Simulation summary

SnO2 (tin dioxide) [P42/mnm, #136], on the lattice of RuO2 by PBE => mean distance to the nearest neighbour 1.950 Å, mean distance from the Sn site to its 6 nearest neighbours 1.983 Å
NbSe2 (niobium diselenide), free-standing 2D crystal, +1% biaxial strain in its plane by r2SCAN => mean distance to the nearest neighbour 2.615 Å, height between the outermost atoms 3.298 Å, shortest distance from Se to its first shell of neighbours 2.615 Å, longest distance from Se to its first shell of neighbours 2.615 Å
Bi2VSbO8 [I-4], on the lattice of Bi2VAsO8 by PBE => mean distance to the nearest neighbour 1.915 Å, mean distance from the Sb site to its 4 nearest neighbours 1.902 Å
CuO (cupric oxide) [P42/mmc, #131], +4.5% biaxial strain in the (100) plane, other dimensions held by PBEsol => mean distance to the nearest neighbour 1.990 Å, shortest distance from O to its first shell of neighbours 1.981 Å, longest distance from O to its first shell of neighbours 2.019 Å
Ruddlesden–Popper Ba3Zr2O7, +1.5% shear strain between [110] and [001] by PBEsol => mean distance to the nearest neighbour 2.256 Å, shortest distance from O to its first shell of neighbours 2.087 Å, longest distance from O to its first shell of neighbours 2.119 Å
PtAgCu2 [R-3m, #166], +1.6% uniaxial strain along [0001], other dimensions held by PBE => mean distance to the nearest neighbour 2.717 Å, shortest distance from Pt to its first shell of neighbours 2.686 Å, longest distance from Pt to its first shell of neighbours 2.768 Å
Pt3Ni4Ge3Si [P3m1], +1.6% biaxial strain in the (0001) plane, other dimensions held by r2SCAN => mean distance to the nearest neighbour 2.430 Å, shortest distance from Ni to its first shell of neighbours 2.318 Å, longest distance from Ni to its first shell of neighbours 2.874 Å
YScGa2O6 [P-3m1, #164], on the lattice of YScAl2O6 by r2SCAN => mean distance to the nearest neighbour 1.947 Å, mean distance from the Ga site to its 5 nearest neighbours 1.908 Å